ordered Sn0.25Si0.75O2 in C2/m, +0.5% biaxial strain in the (100) plane by DFT (PBE) → m_e* 0.34 m_e
AgAlO2 in R3m, at 4.5 GPa by SCAN → m_e* 0.36 m_e
Bi4O3S3 in P2/m by DFT (r2SCAN) → m_e* 0.29 m_e
GeSSe, 2D sheet, on the lattice of SnSSe by DFT (PBEsol) → m_e* 0.32 m_e